Simulation summary

Calculations on tetragonal (P42/nmc) ZrO2 doped with Y on 6.25% of the cation sites, with compensating vacancies on 1.56% and uncompensated vacancies on 1.56% of the O sites (stress-free, one quasi-random Zr30Y2O62 cell) with HSE06 on r²SCAN+rVV10 geometries (remark: not checked against measurements) yield a highest filled level relative to the polar Pca21 phase's (aligned at the anions) of 0.54 eV and a lowest empty level relative to the polar Pca21 phase's (aligned at the anions) of 0.45 eV. With HSE06 on r²SCAN+rVV10 geometries, we obtain for tetragonal HfO2 (P42/nmc) whose cation sites are 6.25% Al and 3.12% Ti and whose O sites are 1.56% vacant for charge compensation (stress-free, one quasi-random Hf29Al2TiO63 cell) (remark: not checked against measurements; the tetragonal cell is distorted, and is tetragonal only on average) a highest filled level relative to the polar Pca21 phase's (aligned at the anions) of 0.01 eV and a lowest empty level relative to the polar Pca21 phase's (aligned at the anions) of -0.17 eV. With HSE06 on r²SCAN+rVV10 geometries, we obtain for the P21/c monoclinic phase of ZrO2 with Ti dopants occupying 3.12% of cation sites (stress-free, one quasi-random Zr31TiO64 cell) (remark: not checked against measurements) a highest filled level relative to the polar Pca21 phase's (aligned at the anions) of 0.00 eV and a lowest empty level relative to the polar Pca21 phase's (aligned at the anions) of -0.02 eV. With HSE06 on r²SCAN+rVV10 geometries, we obtain for monoclinic (P21/c) HfO2 with La on 6.25% and Al on 6.25% of cation sites and compensating vacancies on 3.12% of O sites (stress-free, one quasi-random Hf28La2Al2O62 cell) (remark: not checked against measurements; the polar phase is strongly distorted) a highest filled level relative to the polar Pca21 phase's (aligned at the anions) of -0.14 eV and a lowest empty level relative to the polar Pca21 phase's (aligned at the anions) of 0.28 eV.